Simulation summary

[DFT (PBEsol)] Ag5Y (space group P4/mmm, No. 123), lattice fixed to that of Mg5Y: ρ × λ parallel to the c axis = 14.03 10⁻¹⁶ Ω m²
[r2SCAN meta-GGA] HfTiO4 (space group I41/amd) (remark: without LO-TO splitting): ω_max(Γ) = 930 cm^-1
[DFT (PBEsol)] BeMg3Te4 (space group Cm, No. 8): bulk modulus B0 = 40 GPa
[HSE06 hybrid DFT] Mn4ZnAl (space group Cmmm): softest optical mode frequency at q = 0 (negative if unstable) = 187.0 cm^-1
[SevenNet-l3i5 (machine-learned potential)] InAu2Sb (space group Pmmm, No. 47): volume per atom = 24 Å³ per atom
[MACE-MPA-0 (machine-learned potential)] Sc2SbSe (space group P4/mmm, No. 123): volume per atom = 23 Å³ per atom
[DFT (PBEsol)] CsNS3 (space group R3m, No. 160): volume per atom = 27 Å³ per atom
[DFT-LDA] NaCaAsO4 (space group I-4): electron effective mass = 0.51 m_e
[DFT (PBEsol)] ordered GeS0.5Te0.5 (space group Cm, No. 8), biaxial ε∥ = -0.5%, (001) plane: lattice constant a = 7.094 Å, unit-cell parameter b = 3.961 Å, cell parameter along the c axis = 6.820 Å, ρ = 5.593 g cm⁻³, mean nearest-neighbour distance = 2.596 Å, minimum distance from Te to its nearest neighbors = 2.801 Å
[r2SCAN meta-GGA] LiScAlBiO6 (space group R3, No. 146), -3% axial strain in the [1-100] direction: strain energy per atom = 6.241 meV per atom, axial stress under uniaxial loading (tensile positive) = -6.133 GPa
[r2SCAN meta-GGA] Be3HgTe4 (space group P-43m), -3% biaxial strain in the (110) plane: ρ = 6.218 g cm⁻³, mean nearest-neighbour distance = 2.473 Å, minimum distance from Hg to its nearest neighbors = 2.714 Å, distance from Hg to its farthest first-shell neighbor = 2.730 Å, lattice strain perpendicular to the (110) planes = 2.243 %
[PET-OMat-S (machine-learned potential)] AlGa4NPAs3 (space group Cm): formation energy from the elements = -0.3 eV per atom
[r2SCAN meta-GGA] Cs2LiAlCl6 (space group Fm-3m), at 1 GPa: volume per atom = 25 Å³ per atom
[r2SCAN meta-GGA] half-Heusler MgPtSb (space group F-43m): EPC constant λ = 0.400, average distance an electron travels between collisions at room temperature = 10.37 nm
[r2SCAN meta-GGA] SrSiF (space group R-3m, No. 166): softest optical mode frequency at q = 0 (negative if unstable) = 92.53 cm^-1, mean high-frequency relative permittivity = 7.715, polarization-averaged long-wavelength refractive index = 2.778
[GFN1-xTB (tight binding)] Pb3CdTe4 (space group Pmmm, No. 47), biaxially strained by +2% in the (001) plane, cell otherwise fixed: strain energy per atom = 13.83 meV per atom, average in-plane stress (tensile positive) = 3.531 GPa
[r2SCAN meta-GGA] ordered Cd0.25Hg0.5Zn0.25Te (space group Amm2, No. 38): volume per atom = 34 Å³ per atom
[r2SCAN meta-GGA] ordered Sr2AsCl0.5Br0.5 (space group P2/m, No. 10), biaxial ε∥ = +1%, (100) plane: static dielectric constant ε0 = 13
[PET-MAD-S 1.6+D3(BJ) (machine-learned potential)] LaHTeSe (space group Pm, No. 6): bulk modulus B0 = 40 GPa
[DFT (PBEsol)] V2CuAl (space group P4/mmm, No. 123): electron-phonon resistivity at 300 K = 21 μΩ cm
[r2SCAN meta-GGA] HgInPTe (space group R3m, No. 160) (remark: without LO-TO splitting): ω_max(Γ) = 292 cm^-1
[r2SCAN+rVV10] Ir2Au (space group Fd-3m, No. 227), lattice fixed to that of Ni2Au: density of electronic states g(E) within roughly 0.2 eV on either side of the Fermi level = 1.178 states/eV per atom
[r2SCAN meta-GGA] SrAuCuGe2 (space group I-4m2, No. 119), biaxial ε∥ = +1.5%, (001) plane: softest optical mode frequency at q = 0 (negative if unstable) = 13.61 cm^-1
[MACE-MPA-0 (machine-learned potential)] NbNi3Si4 (space group R3, No. 146): volume per atom = 13 Å³ per atom